{"formula": "m-hafnium oxide", "case": "N_O-Mg_Hf associate, charge +2, at a 3-fold site of O, C1 symmetry, atom: the defect's N, with 2 O, 1 Mg and 1 Hf as neighbours", "xc": "r2SCAN meta-GGA", "on-site force constant (stiffest axis, with all other atoms held) [eV/Å²]": 42.7, "on-site force constant (middle axis, with all other atoms held) [eV/Å²]": 25.1, "on-site force constant (softest axis, with all other atoms held) [eV/Å²]": 6.91}
{"formula": "IGZO (InGaZnO4)", "sg": "No. 10", "case": "O_i-Mg_Zn associate, Ga and Zn ordered in rows, charge +2, C1 symmetry, atom: the defect's Mg, with 6 O as neighbours", "xc": "r2SCAN meta-GGA", "on-site force constant (stiffest axis, with all other atoms held) [eV/Å²]": 19.5, "on-site force constant (middle axis, with all other atoms held) [eV/Å²]": 16.8, "on-site force constant (softest axis, with all other atoms held) [eV/Å²]": 11.6}
{"formula": "4H-SiC", "sg": "P63mc", "case": "N on C's site next to O on C's site, 4H polytype, charge +1, C1 symmetry, atom: the defect's N, with 3 Si as neighbours", "xc": "r2SCAN meta-GGA", "on-site force constant (stiffest axis, with all other atoms held) [eV/Å²]": 25.4, "on-site force constant (middle axis, with all other atoms held) [eV/Å²]": 24.5, "on-site force constant (softest axis, with all other atoms held) [eV/Å²]": 11.0}
{"formula": "beta-Si3N4", "sg": "P63/m", "case": "interstitial O next to interstitial O, charge 0, C1 symmetry, atom: the defect's N, with 1 N and 1 Si as neighbours", "xc": "r2SCAN meta-GGA", "remark": "further local modes may be missing", "on-site force constant (stiffest axis, with all other atoms held) [eV/Å²]": 78.0, "on-site force constant (middle axis, with all other atoms held) [eV/Å²]": 19.6, "on-site force constant (softest axis, with all other atoms held) [eV/Å²]": 10.3}
{"formula": "diamond cubic Si", "sg": "Fd-3m", "case": "Bi on Si's site next to interstitial F, charge 0, C3v symmetry, atom: the defect's F, with 1 Si as neighbours", "xc": "r2SCAN meta-GGA", "on-site force constant (stiffest axis, with all other atoms held) [eV/Å²]": 15.1, "on-site force constant (middle axis, with all other atoms held) [eV/Å²]": 4.86, "on-site force constant (softest axis, with all other atoms held) [eV/Å²]": 4.82}